{"formula": "LaPdZn6", "sg": "P4/mmm", "xc": "DFT (r2SCAN)", "La 5d projected DOS at the Fermi level (states/eV per La atom)": 1.40, "La 4f projected DOS at the Fermi level (states/eV per La atom)": 0.094, "Pd 4d projected DOS at the Fermi level (states/eV per Pd atom)": 0.11, "Zn 3d projected DOS at the Fermi level (states/eV per Zn atom)": 0.009}
{"formula": "Hf2Co2Al", "sg": "Cmmm", "xc": "DFT (r2SCAN)", "Hf 5d projected DOS at the Fermi level (states/eV per Hf atom)": 0.53, "Co 3d projected DOS at the Fermi level (states/eV per Co atom)": 0.39, "Al 3p projected DOS at the Fermi level (states/eV per Al atom)": 0.28}
{"formula": "Y3IrAl3Si2", "sg": "P-62m", "xc": "DFT (r2SCAN)", "Y 4d projected DOS at the Fermi level (states/eV per Y atom)": 0.42, "Ir 5d projected DOS at the Fermi level (states/eV per Ir atom)": 0.21, "Al 3p projected DOS at the Fermi level (states/eV per Al atom)": 0.13, "Si 3p projected DOS at the Fermi level (states/eV per Si atom)": 0.076}
{"formula": "PrCd", "sg": "Pm-3m", "xc": "DFT (r2SCAN)", "Pr 5d projected DOS at the Fermi level (states/eV per Pr atom)": 1.32, "Cd 4d projected DOS at the Fermi level (states/eV per Cd atom)": 0.012}
{"formula": "Hf2CoNi", "sg": "P4/mmm", "xc": "DFT (r2SCAN)", "Hf 5d projected DOS at the Fermi level (states/eV per Hf atom)": 0.79, "Co 3d projected DOS at the Fermi level (states/eV per Co atom)": 0.25, "Ni 3d projected DOS at the Fermi level (states/eV per Ni atom)": 0.61}
{"formula": "Zr2ZnB2", "sg": "Cmmm", "xc": "DFT (r2SCAN)", "Zr 4d projected DOS at the Fermi level (states/eV per Zr atom)": 0.38, "Zn 3d projected DOS at the Fermi level (states/eV per Zn atom)": 0.009, "B 2p projected DOS at the Fermi level (states/eV per B atom)": 0.081}
{"formula": "Sc6BiAs2Se3", "sg": "C2/m", "xc": "DFT (r2SCAN)", "Sc 3d projected DOS at the Fermi level (states/eV per Sc atom)": 0.73, "Bi 6s projected DOS at the Fermi level (states/eV per Bi atom)": 0.005, "Bi 6p projected DOS at the Fermi level (states/eV per Bi atom)": 0.13, "As 4s projected DOS at the Fermi level (states/eV per As atom)": 0.003, "As 4p projected DOS at the Fermi level (states/eV per As atom)": 0.043, "Se 4p projected DOS at the Fermi level (states/eV per Se atom)": 0.061}
{"formula": "CoIr", "sg": "Pmma", "xc": "DFT (r2SCAN)", "Co 3d projected DOS at the Fermi level (states/eV per Co atom)": 0.91, "Ir 5d projected DOS at the Fermi level (states/eV per Ir atom)": 0.82}
{"formula": "CaRh4As12", "sg": "Im-3", "xc": "DFT (r2SCAN)", "Ca 3d projected DOS at the Fermi level (states/eV per Ca atom)": 0.22, "Rh 4d projected DOS at the Fermi level (states/eV per Rh atom)": 0.55, "As 4s projected DOS at the Fermi level (states/eV per As atom)": 0.097, "As 4p projected DOS at the Fermi level (states/eV per As atom)": 0.25}
{"formula": "Ni2PdZn3", "sg": "P4/mmm", "xc": "DFT (r2SCAN)", "Ni 3d projected DOS at the Fermi level (states/eV per Ni atom)": 0.44, "Pd 4d projected DOS at the Fermi level (states/eV per Pd atom)": 0.11, "Zn 3d projected DOS at the Fermi level (states/eV per Zn atom)": 0.008}
{"formula": "Sr4Au5Ge2", "sg": "P2/m", "xc": "DFT (r2SCAN)", "Sr 4d projected DOS at the Fermi level (states/eV per Sr atom)": 0.39, "Au 5d projected DOS at the Fermi level (states/eV per Au atom)": 0.062, "Ge 4s projected DOS at the Fermi level (states/eV per Ge atom)": 0.022, "Ge 4p projected DOS at the Fermi level (states/eV per Ge atom)": 0.51}
{"formula": "La6Co3Ag", "sg": "P21/m", "xc": "DFT (r2SCAN)", "La 5d projected DOS at the Fermi level (states/eV per La atom)": 0.71, "La 4f projected DOS at the Fermi level (states/eV per La atom)": 0.063, "Co 3d projected DOS at the Fermi level (states/eV per Co atom)": 0.22, "Ag 4d projected DOS at the Fermi level (states/eV per Ag atom)": 0.026}
{"formula": "Ti4Co5In", "sg": "P4/mmm", "xc": "DFT (r2SCAN)", "Ti 3d projected DOS at the Fermi level (states/eV per Ti atom)": 0.57, "Co 3d projected DOS at the Fermi level (states/eV per Co atom)": 0.22, "In 5s projected DOS at the Fermi level (states/eV per In atom)": 0.028, "In 5p projected DOS at the Fermi level (states/eV per In atom)": 0.22}
{"formula": "Y2Mg3Ga4", "sg": "Cmce", "xc": "DFT (r2SCAN)", "Y 4d projected DOS at the Fermi level (states/eV per Y atom)": 0.92, "Ga 4s projected DOS at the Fermi level (states/eV per Ga atom)": 0.043, "Ga 4p projected DOS at the Fermi level (states/eV per Ga atom)": 0.35}
{"formula": "Pt2AgSi4", "sg": "R-3m", "xc": "DFT (r2SCAN)", "Pt 5d projected DOS at the Fermi level (states/eV per Pt atom)": 0.14, "Ag 4d projected DOS at the Fermi level (states/eV per Ag atom)": 0.081, "Si 3p projected DOS at the Fermi level (states/eV per Si atom)": 0.27}
{"formula": "Ti6PtZn5", "sg": "Cmmm", "xc": "DFT (r2SCAN)", "Ti 3d projected DOS at the Fermi level (states/eV per Ti atom)": 0.86, "Pt 5d projected DOS at the Fermi level (states/eV per Pt atom)": 0.24, "Zn 3d projected DOS at the Fermi level (states/eV per Zn atom)": 0.016}
{"formula": "V2Co3Ni3", "sg": "Pmmm", "xc": "DFT (r2SCAN)", "V 3d projected DOS at the Fermi level (states/eV per V atom)": 0.77, "Co 3d projected DOS at the Fermi level (states/eV per Co atom)": 0.52, "Ni 3d projected DOS at the Fermi level (states/eV per Ni atom)": 0.42}
{"formula": "Hf2ZrCo2Si3", "sg": "Cmcm", "xc": "DFT (r2SCAN)", "Hf 5d projected DOS at the Fermi level (states/eV per Hf atom)": 0.57, "Zr 4d projected DOS at the Fermi level (states/eV per Zr atom)": 0.89, "Co 3d projected DOS at the Fermi level (states/eV per Co atom)": 0.78, "Si 3p projected DOS at the Fermi level (states/eV per Si atom)": 0.12}
{"formula": "LaMg9Ga3", "sg": "C2/m", "xc": "DFT (r2SCAN)", "La 5d projected DOS at the Fermi level (states/eV per La atom)": 0.83, "La 4f projected DOS at the Fermi level (states/eV per La atom)": 0.13, "Ga 4s projected DOS at the Fermi level (states/eV per Ga atom)": 0.083, "Ga 4p projected DOS at the Fermi level (states/eV per Ga atom)": 0.33}
{"formula": "Ti4NiSi4", "sg": "Pnma", "xc": "DFT (r2SCAN)", "Ti 3d projected DOS at the Fermi level (states/eV per Ti atom)": 0.96, "Ni 3d projected DOS at the Fermi level (states/eV per Ni atom)": 0.40, "Si 3p projected DOS at the Fermi level (states/eV per Si atom)": 0.11}
{"formula": "TiSn2", "sg": "I4/mcm", "xc": "DFT (r2SCAN)", "Ti 3d projected DOS at the Fermi level (states/eV per Ti atom)": 0.54, "Sn 5s projected DOS at the Fermi level (states/eV per Sn atom)": 0.045, "Sn 5p projected DOS at the Fermi level (states/eV per Sn atom)": 0.22}
{"formula": "Y3FeTe", "sg": "P21/m", "xc": "r²SCAN+rVV10", "Y 4d projected DOS at the Fermi level (states/eV per Y atom)": 0.75, "Fe 3d projected DOS at the Fermi level (states/eV per Fe atom)": 0.68, "Te 5s projected DOS at the Fermi level (states/eV per Te atom)": 0.017, "Te 5p projected DOS at the Fermi level (states/eV per Te atom)": 0.077}
{"formula": "Ba2Au4GeSi3", "sg": "P-4m2", "xc": "DFT (r2SCAN)", "Ba 5d projected DOS at the Fermi level (states/eV per Ba atom)": 0.43, "Au 5d projected DOS at the Fermi level (states/eV per Au atom)": 0.14, "Ge 4s projected DOS at the Fermi level (states/eV per Ge atom)": 0.095, "Ge 4p projected DOS at the Fermi level (states/eV per Ge atom)": 0.40, "Si 3p projected DOS at the Fermi level (states/eV per Si atom)": 0.57}
{"formula": "Y2CuAu3Ga4", "sg": "P-4m2", "xc": "DFT (r2SCAN)", "Y 4d projected DOS at the Fermi level (states/eV per Y atom)": 0.79, "Cu 3d projected DOS at the Fermi level (states/eV per Cu atom)": 0.14, "Au 5d projected DOS at the Fermi level (states/eV per Au atom)": 0.10, "Ga 4s projected DOS at the Fermi level (states/eV per Ga atom)": 0.042, "Ga 4p projected DOS at the Fermi level (states/eV per Ga atom)": 0.40}
{"formula": "TbRh2Ge2", "sg": "I4/mmm", "xc": "DFT (r2SCAN)", "Tb 5d projected DOS at the Fermi level (states/eV per Tb atom)": 0.73, "Rh 4d projected DOS at the Fermi level (states/eV per Rh atom)": 0.50, "Ge 4s projected DOS at the Fermi level (states/eV per Ge atom)": 0.024, "Ge 4p projected DOS at the Fermi level (states/eV per Ge atom)": 0.26}
{"formula": "Pd6AgAl", "sg": "P4/mmm", "xc": "DFT (r2SCAN)", "Pd 4d projected DOS at the Fermi level (states/eV per Pd atom)": 1.02, "Ag 4d projected DOS at the Fermi level (states/eV per Ag atom)": 0.12, "Al 3p projected DOS at the Fermi level (states/eV per Al atom)": 0.20}
{"formula": "Ac4Cu3GaO12", "sg": "Im-3m", "xc": "DFT (r2SCAN)", "Cu 3d projected DOS at the Fermi level (states/eV per Cu atom)": 0.17, "Ga 4s projected DOS at the Fermi level (states/eV per Ga atom)": 0.013, "Ga 4p projected DOS at the Fermi level (states/eV per Ga atom)": 0.003, "Ac 6d projected DOS at the Fermi level (states/eV per Ac atom)": 0.001, "Ac 5f projected DOS at the Fermi level (states/eV per Ac atom)": 0.002, "O 2p projected DOS at the Fermi level (states/eV per O atom)": 0.10}
{"formula": "La3Rh2Pt2Ge4", "sg": "Immm", "xc": "DFT (r2SCAN)", "La 5d projected DOS at the Fermi level (states/eV per La atom)": 0.76, "La 4f projected DOS at the Fermi level (states/eV per La atom)": 0.084, "Rh 4d projected DOS at the Fermi level (states/eV per Rh atom)": 0.37, "Pt 5d projected DOS at the Fermi level (states/eV per Pt atom)": 0.24, "Ge 4s projected DOS at the Fermi level (states/eV per Ge atom)": 0.017, "Ge 4p projected DOS at the Fermi level (states/eV per Ge atom)": 0.43}
{"formula": "HgVCl3", "sg": "P-1", "xc": "r²SCAN+U+rVV10", "Hg 5d projected DOS at the Fermi level (states/eV per Hg atom)": 0.007, "V 3d projected DOS at the Fermi level (states/eV per V atom)": 1.37, "Cl 3p projected DOS at the Fermi level (states/eV per Cl atom)": 0.11}
{"formula": "TaNb2Se6", "sg": "C2/m", "xc": "r²SCAN+rVV10", "Ta 5d projected DOS at the Fermi level (states/eV per Ta atom)": 0.59, "Nb 4d projected DOS at the Fermi level (states/eV per Nb atom)": 1.01, "Se 4p projected DOS at the Fermi level (states/eV per Se atom)": 0.17}
{"formula": "LaTiAlGe2", "sg": "I-4m2", "xc": "DFT (r2SCAN)", "La 5d projected DOS at the Fermi level (states/eV per La atom)": 0.81, "La 4f projected DOS at the Fermi level (states/eV per La atom)": 0.090, "Ti 3d projected DOS at the Fermi level (states/eV per Ti atom)": 1.13, "Al 3p projected DOS at the Fermi level (states/eV per Al atom)": 0.088, "Ge 4s projected DOS at the Fermi level (states/eV per Ge atom)": 0.013, "Ge 4p projected DOS at the Fermi level (states/eV per Ge atom)": 0.13}
{"formula": "Sc12Co6Pt", "sg": "Im-3", "xc": "DFT (r2SCAN)", "Sc 3d projected DOS at the Fermi level (states/eV per Sc atom)": 0.77, "Co 3d projected DOS at the Fermi level (states/eV per Co atom)": 0.54, "Pt 5d projected DOS at the Fermi level (states/eV per Pt atom)": 0.097}